Computed values

crystal & symmetry & case & theory & remark & net moment [μB per atom] \\
\hline
inverse Heusler Mn2RuSn & F-43m & - & hybrid DFT (HSE06) & - & 2.0 \\
RuAlCl$_6$ & R$\bar{3}$m & uniaxial strain ∥ [0001]: -1% & rVV10 & not the ground state & 0.0 \\